{"formula": "Ca3Al2Si2", "sg": "Immm", "case": "r2SCAN structure, axes a < b < c", "xc": "PBEsol + Boltzmann transport with a constant mean free path", "remark": "not checked against measurements", "transverse orbital magnetoresistance Δρ/ρ (averaged over three axes, with field times mean free path at 100 T nm) [%]": 0.94, "transverse orbital magnetoresistance Δρ/ρ (averaged over three axes, with field times mean free path at 1000 T nm) [%]": 32, "longitudinal orbital magnetoresistance Δρ/ρ (averaged over three axes, with field times mean free path at 100 T nm) [%]": 0.60, "longitudinal orbital magnetoresistance Δρ/ρ (averaged over three axes, with field times mean free path at 1000 T nm) [%]": 17}
{"formula": "alpha-quartz silicon dioxide", "case": "Vac_O-Sn_Si, net magnetization 1 μB (q = +1), 0 μB (q = 0)", "xc": "HSE06 + one-dimensional multiphonon theory", "remark": "one charge is never the lowest (negative U); one vibration describes it poorly; near or past the s-wave limit, so it only shows fast capture; such values missed their lab check badly, and real capture can be far faster", "direct multiphonon capture cross-section at 300 K (hole capture at charge 0) [cm²]": 3.9e-14, "direct multiphonon capture cross-section at 150 K (hole capture at charge 0) [cm²]": 5.7e-14, "direct multiphonon capture cross-section at 450 K (hole capture at charge 0) [cm²]": 3e-14, "direct multiphonon capture coefficient at 300 K (hole capture at charge 0) [cm³/s]": 2.2e-07, "activation energy of the capture cross-section near 300 K (hole capture at charge 0) [eV]": -0.02}
{"formula": "aluminium antimonide", "case": "Ni_i defect, electrically neutral", "xc": "HSE06 (partly with r2SCAN force constants) + T-matrix and Boltzmann transport", "remark": "the same calculation in r2SCAN missed its lab check", "lattice thermal conductivity at 300 K (1e17 defects/cm³) [W/(m K)]": 68.4, "lattice thermal conductivity at 300 K (1e18 defects/cm³) [W/(m K)]": 67.1, "lattice thermal conductivity at 300 K (1e19 defects/cm³) [W/(m K)]": 57.3, "lattice thermal conductivity at 300 K (1e20 defects/cm³) [W/(m K)]": 31.1, "lattice thermal conductivity at 300 K (1e21 defects/cm³) [W/(m K)]": 12.2}
{"formula": "Hf0.5Zr0.5O2 in the antipolar orthorhombic Pbca structure with a non-compensated O vacancy content of 1.56% (per O site)", "case": "unstressed, disorder represented by a single Hf16Zr16O63 quasirandom cell", "xc": "HSE06 on r2SCAN+rVV10 geometries", "remark": "not checked against measurements", "energy relative to the polar Pca21 phase [meV per formula unit]": -12.1}
{"formula": "gas-phase dissociative ionization e⁻ + NiCl2(OMe2) → NiCl(OMe2)⁺ + Cl + 2 e⁻", "xc": "PBE0-D3(BJ)//ωB97X-D3(BJ)", "remark": "not checked against measurements", "thermochemical threshold energy at 0 K [eV]": 10.92}
{"formula": "clean Si(001)-2×1, with one Sb atom in the nearest like top site that isn't bonded to the site", "case": "reaction GeH4(g) → GeH3* + H* (dissociative adsorption) at the two atoms of one dimer (bare Si and bare Si), 2.36 nm² cell", "xc": "transition-state theory on rev-vdW-DF2//r2SCAN+rVV10", "remark": "r2SCAN+rVV10 missed its lab check on barriers", "log10 of the rate of crossing the barrier in s⁻¹ (from the gas at 1 Torr, per free site, 400 °C)": 2.4, "log10 of the rate of crossing the barrier in s⁻¹ (from the gas at 1 Torr, per free site, 600 °C)": 2.6, "log10 of the rate of crossing the barrier in s⁻¹ (from the gas at 1 Torr, per free site, 800 °C)": 2.7, "log10 of the rate of crossing the barrier in s⁻¹ (from the gas at 1 Torr, per free site, 1000 °C)": 2.8, "log10 of the rate constant of crossing the barrier in s⁻¹ (from the adsorbed state, 400 °C)": 9.6, "log10 of the rate constant of crossing the barrier in s⁻¹ (from the adsorbed state, 600 °C)": 10.2}
{"formula": "a-In–Ga–Zn–O with cation ratio In:Ga:Zn = 5:1:3", "case": "O atom (of those within 4 Å) whose 1s level changes most at an O vacancy (charge +2)", "xc": "HSE06 ΔSCF on r2SCAN geometries", "remark": "not checked against measurements; a learned potential made the glass; without the cell's charged background, about 0.2 eV higher per unit of positive charge; some sites aren't minima in HSE06; some sites include a lasting rearrangement of the glass", "core-level O 1s binding-energy shift (relative to its element's mean in the defect-free film, mean over 16 sites) [eV]": 0.25, "core-level O 1s binding-energy shift (relative to its element's mean in the defect-free film, lowest of 16 sites) [eV]": -0.47, "core-level O 1s binding-energy shift (relative to its element's mean in the defect-free film, highest of 16 sites) [eV]": 1.11, "core-level O 1s binding-energy shift (relative to its element's mean in the defect-free film, mean over the 3 sites where it's bonded to 2 In and 2 Zn) [eV]": 0.13, "core-level O 1s binding-energy shift (relative to its element's mean in the defect-free film, mean over the 4 sites where it's bonded to 3 In and 1 Zn) [eV]": 0.47}
{"formula": "Si0.5Ge0.5(100)-(2×1), with one H on each dimer atom", "case": "band of the Si-H stretch of SiH bonded to three Ge (one mode per cell) at the reacting site before the step Si-H* + HfCl4 → Si-HfCl3* + HCl, 1.2 nm² cell", "xc": "rev-vdW-DF2", "remark": "one random arrangement of the alloy", "harmonic wavenumber [cm-1]": 2081}
{"formula": "interstitial F at the coincidence interface of tetragonal WSi2(110) with N-terminated TiN(111)", "case": "one solute atom per 0.71 nm², matched at 4:9 surface cells, rotated by 0.2°, TiN strained by 1.2% and 0.4%", "xc": "r2SCAN", "remark": "not checked against measurements; an idealized interface, with no sites tried inside the TiN", "segregation energy from an interstitial site in bulk WSi2 (negative if bound) (most stable site) [eV]": -6.01}
{"formula": "a-In–Ga–Zn–O with cation ratio In:Ga:Zn = 1:1:4", "case": "O atom (bonded to 1 Ga and 2 Zn; 3.63 Å from the defect) at an O vacancy (charge +2; the missing O was bonded to 1 In and 3 Zn; nearest metals In at 2.0 Å, Zn at 2.4 Å, Zn at 2.4 Å, Zn at 2.5 Å and Zn at 3.1 Å)", "xc": "r2SCAN", "remark": "not checked against measurements; a learned potential made the glass; without the cell's charged background, about 0.2 eV higher per unit of positive charge; with the core hole its sign may differ", "initial-state O 1s binding-energy shift (relative to its element's mean in the defect-free film) [eV]": 0.01, "initial-state O 1s binding-energy shift (relative to the same atom without the defect) [eV]": 0.27}
{"formula": "a-InGaZnO4 model prepared by cooling at 3 K/ps", "case": "O atom (bonded to 3 In and 1 Zn; 3.21 Å from the defect) at interstitial H (charge -1; as a hydroxyl; nearest metals Ga at 2.4 Å, Zn at 2.5 Å, Zn at 2.6 Å, In at 2.7 Å and In at 2.8 Å)", "xc": "r2SCAN", "remark": "not checked against measurements; a learned potential made the glass; metals trap two of the electrons, and in HSE06 such forms are almost never as stable as charge +1; includes a lasting rearrangement of the glass; without the cell's charged background, about 0.2 eV higher per unit of positive charge; with the core hole its sign may differ", "initial-state O 1s binding-energy shift (relative to its element's mean in the defect-free film) [eV]": -0.26, "initial-state O 1s binding-energy shift (relative to the same atom without the defect) [eV]": -0.40}
{"formula": "β-carborundum", "case": "Cd_C defect, +1 charge state with 3 unpaired e⁻", "xc": "PBEsol (partly with r2SCAN force constants) + T-matrix", "remark": "not checked against measurements; the defect's scattering is probably a little low; a weak resonance can come from the cell's size; leaves out scattering by the defect's spin or reorientation; from a small supercell, whose images affect the defect strongly", "resonant phonon-scattering frequency [THz]": 2.1}
{"formula": "SiO2 layer on the 4H-SiC(11-20) surface", "case": "added F atom (bonded to 1 C at 1.42 Å; 0.5 Å into the amorphous SiO2 from the interface) at a C dangling bond (backed by three Si) with added F (charge 0; 0.2 Å into the 4H-SiC from the interface) in a stack", "xc": "HSE06 ΔSCF", "remark": "atoms' shifts narrowly missed their lab check; one small model of the interface", "core-level F 1s binding energy (from the valence band maximum of 4H-SiC, calibrated to one measured line) [eV]": 683.71}
{"formula": "Si(001)-(2×1):H at an in-plane strain of +1.5%", "case": "reaction Si3H8(g) + H* → SiH3* + Si2H6(g) (exchange with a surface group; the molecule's Si atom gives one of its own H atoms to the leaving group, and takes the surface's) at a surface Si atom, surface cell area 2.44 nm²", "xc": "RPBE//r2SCAN+rVV10", "remark": "not checked against measurements; the saddle covers only part of the step", "activation barrier (from the adsorbed state) [eV]": 1.66, "transition-state energy (relative to the separated reactants) [eV]": 2.08, "reverse barrier (from the adsorbed products) [eV]": 1.86, "overall barrier (largest rise from any state to a later one, desorption included) [eV]": 2.08}
{"formula": "net ALD reaction RuH2(PF3)4(g) + 6 Al(C2H5)3(g) → RuAl6(s) + 10 H2(g) + 18 C2H4(g) + 4 PF3(g)", "xc": "optB88-vdW//rev-vdW-DF2", "remark": "this method missed its lab check, putting depositions too far uphill", "electronic reaction energy [eV]": 16.26, "reaction free energy with each gas at 1 bar (200 °C) [eV]": -2.16, "reaction free energy with each gas at 1 bar (300 °C) [eV]": -5.41, "reaction free energy with each gas at 1 bar (400 °C) [eV]": -8.63}
{"formula": "reaction CH* → C* + H* on Al/Sc-terminated Al3Sc(111) precovered with 14.6 N per nm²", "case": "1.16 nm² surface supercell", "xc": "harmonic transition-state theory on rev-vdW-DF2", "remark": "this method missed its lab check on clean surfaces' barriers; the surface itself rearranges; the layer rearranges into a lower form than its reference; the layer has a lower arrangement that the search missed; the barrier may be too high, as the path starts above the reactants' lowest state; counts from the reactant's rearranged layer; may include a further rebuilding of the surface", "log10 of the forward rate constant in s⁻¹ (200 °C)": -5.1, "log10 of the forward rate constant in s⁻¹ (300 °C)": -1.9, "log10 of the forward rate constant in s⁻¹ (400 °C)": 0.4}